First-principles data

Formula	Symmetry	System	Theory	Remark	Result
ordered Ta₀.₅Nb₀.₅O₂	Pmn2₁, no. 31	at p = 20 GPa	LAK	-	average DOS within approximately ±0.4 eV of the Fermi level 0.338 states/eV per atom
BC₃Ru₂	Fmm2, no. 42	-	PBEsol+SOC	-	average DOS within approximately ±0.4 eV of the Fermi level 0.554 states/eV per atom
rock-salt BiSc	Fm3̄m, no. 225	-	r²SCAN	-	average DOS within approximately ±0.4 eV of the Fermi level 0.177 states/eV per atom
SSe₉Ta₄Ti	R3m, no. 160	-	N12	-	average DOS within approximately ±0.4 eV of the Fermi level 0.623 states/eV per atom
Bi₂SbSc₆Te₃	C2/m, no. 12	ε_biax = -1.5% in the (001) plane	HSE06	-	average DOS within approximately ±0.4 eV of the Fermi level 0.440 states/eV per atom; total energy per atom referenced to zero strain 3.748 meV per atom; avg. in-plane stress (+ = tension) -1.545 GPa
InSbTe₂	Imma, no. 74	-	PBEsol	doubtful: the average over energy may be far from the value at the Fermi level itself, and can even change the other way	average DOS within approximately ±0.4 eV of the Fermi level 0.381 states/eV per atom
monoclinic Cr₅Te₈	C2/m, no. 12	-	LAK	-	average DOS within approximately ±0.4 eV of the Fermi level 0.307 states/eV per atom; electron spin polarization in an energy window around EF 50.58 %; maximum local spin moment 3.378 μ_B
Mo17O47	P2/m	-	LDA	-	average DOS within approximately ±0.4 eV of the Fermi level 0.214 states/eV per atom
Ca₂GeNb₂Sn	Cmcm, no. 63	[010] axis strained by +1%, remaining dimensions unchanged	r2SCAN+SOC	-	average DOS within approximately ±0.4 eV of the Fermi level 0.610 states/eV per atom
S₅Si₆	C2/m, no. 12	-	HSE06	-	average DOS within approximately ±0.4 eV of the Fermi level 0.241 states/eV per atom
Co₃Ge₂Nb	P6₃/mmc, no. 194	-	MS2	-	average DOS within approximately ±0.4 eV of the Fermi level 0.502 states/eV per atom; electron spin polarization in an energy window around EF 51.31 %; maximum local spin moment 0.690 μ_B
Al₄Fe₂Mn	R3̄m, no. 166	at p = 10 GPa	LDA	doubtful	average DOS within approximately ±0.4 eV of the Fermi level 0.493 states/eV per atom; maximum local spin moment 2.519 μ_B
CSi₂Sn₉	P3m1, no. 156	under uniaxial strain of -1.6% in the [11̄00] direction	MS-B86bl	-	average DOS within approximately ±0.4 eV of the Fermi level 0.203 states/eV per atom
AlCaGa	P6₃/mmc, no. 194	lattice parameters set to CaGaSn values	r²SCAN	-	average DOS within approximately ±0.4 eV of the Fermi level 0.446 states/eV per atom
C₃Si₂Sn₇	P3m1, no. 156	-	r²SCAN	-	average DOS within approximately ±0.4 eV of the Fermi level 0.354 states/eV per atom
CGaTaZr	P3̄m1, no. 164	ordering with P3̄m1 symmetry, 17% of pairs unlike	PBEsol	-	average DOS within approximately ±0.4 eV of the Fermi level 0.334 states/eV per atom
S₂Sc₄Te	Cmcm, no. 63	-	LDA	-	average DOS within approximately ±0.4 eV of the Fermi level 0.643 states/eV per atom
CPb₄Si₇	Pm, no. 6	-	PBEsol	-	average DOS within approximately ±0.4 eV of the Fermi level 0.284 states/eV per atom
Ir₂TaV	P4/mmm, no. 123	ordering with P4/mmm symmetry, 0% of pairs unlike	v2-sregTM	-	average DOS within approximately ±0.4 eV of the Fermi level 0.867 states/eV per atom
CLaNbSi₂V	P4/mmm, no. 123	at p = 15 GPa	r²SCAN	-	average DOS within approximately ±0.4 eV of the Fermi level 0.498 states/eV per atom
Al₂CrGe	I4/mmm, no. 139	at p = 15 GPa	PBEsol	-	average DOS within approximately ±0.4 eV of the Fermi level 0.585 states/eV per atom; maximum local spin moment 1.579 μ_B; magnetocrystalline anisotropy energy (positive for an easy axis) 0.011 meV per atom; K_MCA (> 0 for an easy axis) 0.141 MJ/m³; M_orb for the most magnetic atomic species -0.017 μ_B
Ir₃Ru₁₃	P4/mmm, no. 123	-	PBEsol	-	average DOS within approximately ±0.4 eV of the Fermi level 1.521 states/eV per atom; electron spin polarization in an energy window around EF -2.98 %; maximum local spin moment 0.658 μ_B
Y5Ti3N8	R-3m	+0.8% uniaxial strain along [1-100]	HISS	-	average DOS within approximately ±0.4 eV of the Fermi level 0.215 states/eV per atom; total energy per atom referenced to zero strain 0.917 meV per atom; σ (uniaxial, tension positive) 2.989 GPa
RuPt4Ni3Si4	Pm	-	PBEsol	-	average DOS within approximately ±0.4 eV of the Fermi level 0.327 states/eV per atom